Simulation summary

crystal, space group, system, functional, remark, result
AlMo4S8, F-43m, -, HSE06, -, electronic dielectric constant 9.16; refractive index 3.03; Δn 0.000; sub-gap reflectivity R 0.253; electronic contribution to the polarizability 40.9 Å³ per formula unit
In2TeSe4, I4/m, -, r2SCAN, -, implicit (volume expansion) part of the temperature derivative of the energy gap at 300 K 0.00 meV/K; band gap shift due to zero-point lattice expansion 0.00 meV; thermal expansion (TE) correction to the static-lattice bandgap at 300 K 0.00 meV
alpha-PbAlO4B, -, -, r2SCAN, -, average second-order on-site IFC of Pb atoms 155 N/m; average second-order on-site IFC of Al atoms 313 N/m; average second-order on-site IFC of B atoms 621 N/m; average second-order on-site IFC of O atoms 324 N/m
MgSrGe, P4/nmm, absolute temperature 600 K, r2SCAN, -, cubic force at classical thermal amplitudes (% of harmonic) 24; 100 × τ_4ph⁻¹/τ_total⁻¹ for heat-carrying modes 16; 100 × κ_C/(κ_P + κ_C) 5
MnLiK2O4, C2/m, -, r2SCAN+U, -, average second-order on-site IFC of K atoms 43 N/m; average second-order on-site IFC of Li atoms 73 N/m; average second-order on-site IFC of Mn atoms 690 N/m; average second-order on-site IFC of O atoms 213 N/m
MgZrB2O6, R-3, absolute temperature 300 K, r2SCAN, -, cubic force at classical thermal amplitudes (% of harmonic) 13; 100 × τ_4ph⁻¹/τ_total⁻¹ for heat-carrying modes 4; 100 × κ_C/(κ_P + κ_C) 3
MgTm2Se4, Fd-3m, absolute temperature 300 K, r2SCAN+rVV10, -, cutoff frequency for 50% of the phonon heat transport in 100 nm grains 44 cm⁻¹; cutoff frequency for 90% of the phonon heat transport in 100 nm grains 118 cm⁻¹
AlMn4CuSe8, F-43m, absolute temperature 300 K, r2SCAN, "metallic, and in good metals electrons carry most of the heat; the lattice part leaves out scattering by electrons, so may be too high", phonon thermal conductivity (κ_ph) 4.6 W m-1 K-1; lattice thermal conductivity κ_pure of isotopically pure material 4.7 W m-1 K-1; lattice thermal conductivity of a polycrystal with 100 nm grains 2.6 W m-1 K-1; lattice contribution to the thermal diffusivity 2.5 mm²/s; volumetric specific heat at constant volume 1.84 MJ/(m³ K); heat-capacity-weighted anharmonic linewidth-to-frequency ratio in percent 1.6